With r²SCAN, we obtain for In3AlP2 (space group Ibam) (on the lattice of Na3AlP2) an electronic density of states near the Fermi level (within about 0.4 eV) of 0.346 states/eV per atom.
Calculations on MnIr3 (space group P4/mmm) (biaxially strained by +2.25% in the (110) plane, cell otherwise fixed) with WC (remark: not the ground state) yield an electronic density of states near the Fermi level (within about 0.4 eV) of 1.048 states/eV per atom and a highest spin moment of any atom of 2.583 Bohr magnetons.